Computed values

compound	space group	case	method	remark	result	measured
Sc₄BSe₃	No. 65	-	anisotropic Eliashberg theory in r²SCAN	-	anisotropic Migdal–Eliashberg critical temperature T_c (r²SCAN, SOC-corrected where applicable) 0.0 K	-
CaB₂C₂	No. 140	(0 0 1) surface	r²SCAN+rVV10	-	surface energy γ 1.6 J/m²	-
Sr₃P₁₄	No. 14	-	r²SCAN's bands fitted to HSE06's (with spin-orbit coupling)	-	HSE06+SOC band gap of the bands used 2.54 eV	-
MoLaO₃	No. 62	temperature: 300, grain: 20, mass of: La, mass: 88.9	Boltzmann equation in r²SCAN+U+rVV10, with La's mass set to 88.9	-	mean relative phonon linewidth at 300 K (BTE, r2SCAN+U, one element's mass changed) 1.90 %; fraction of κ_L due to wave-like tunneling at 300 K from the r2SCAN+U Boltzmann transport equation with one element's atomic mass altered 7.00 %; four-phonon scattering fraction for heat-carrying phonons at 300 K (BTE, r2SCAN+U, one element's mass changed) 8.0 %; mean free path above which phonons carry half of the heat at 300 K (Boltzmann transport equation, r²SCAN+U, altered mass for one element) 31.4 nm	-
In₂AgAsS₂	No. 9	-	r²SCAN	-	D_calc 5.08 g/cc; signed distance to the hull of all other phases (positive above) 31 meV per atom; cohesive energy per atom 3.22 eV per atom	-
1T-HfTe₂	-	-	r²SCAN+rVV10	-	D_calc 7.78 g/cc; signed distance to the hull of all other phases (positive above) -125 meV per atom; cohesive energy per atom 4.88 eV per atom; electronic DOS g(E_F) 0.123 per eV per atom	-
Al₃PtPd₃Si	No. 146	-	Meep, on r²SCAN	-	dense-line contrast of the mask 97.1 %; mask's best-focus shift between two pitches 5.3 nm	-
WSr₃N₃	No. 176	(112̄0) surface	r²SCAN	-	surface energy γ 0.8 J/m²	-
Y7Cu2Te2	Imm2	-	r²SCAN+rVV10	-	modulus of rigidity (G) 32 GPa; Young's modulus 82 GPa	-
TaW2	Fmmm	-	r²SCAN	-	bulk modulus B_0 278 GPa	-
Sc₂NaS₃	No. 164	spin-orbit: if heavy	r²SCAN with the coupling to phonons	-	Sommerfeld coefficient γ (r2SCAN, SOC-corrected where applicable) 5.34 mJ/(mol K²)	-
breithauptite (NiSb)	P63/mmc	-	r²SCAN	-	net magnetization 0.0 μB per atom	-
low-temperature GeS₂	No. 43	-	r²SCAN+rVV10, for one domain at 0 K	-	absolute c-axis piezoelectric strain coefficient d_33 1.3 pC/N	-
IrY₄Te	No. 62	(2 0 3) surface	r²SCAN	-	electron work function 3.1 eV	-
wollastonite-type CaGeO₃	-	-	r²SCAN	-	D_calc 3.69 g/cc; signed distance to the hull of all other phases (positive above) 12 meV per atom; cohesive energy per atom 5.42 eV per atom	density 3.75 g/cm³ (wollastonite type)
OsCoMn₆	No. 65	-	r²SCAN	-	net magnetization 1.1 μB per atom	-
Co₉Hf₂Y	No. 166	-	r²SCAN	-	maximum local moment m_max 1.79 μB; μ_0M 0.83 T; magnitude of the spin polarisation of the Fermi-level density of states 57 %; magnetic energy difference ΔE = E_other − E_FM (lowest-energy other order) 58 meV per magnetic atom	-
MgVO3	Cmcm	(110) surface	r²SCAN	-	surface energy γ 1.0 J/m²	-
Ni₂Co₃Y	No. 65	-	r²SCAN	-	net magnetization 0.9 μB per atom	-
monoclinic Ti₃Bi₄O₁₂	-	-	r²SCANh	without LO-TO splitting	highest Γ-point phonon frequency 869 cm⁻¹	-
Ga₃RuGd	No. 221	(3 2 0) surface	r²SCAN+rVV10	-	surface energy γ 1.7 J/m²	-
Nb₂Ge	No. 62	-	r²SCAN	-	bulk modulus B_0 188 GPa	-
RuNiF₆	No. 148	-	r²SCAN	-	maximum local moment m_max 1.68 μB; μ_0M 0.00 T	-
K₂TeS₃	No. 14	-	r²SCAN	-	net magnetization 0.0 μB per atom	-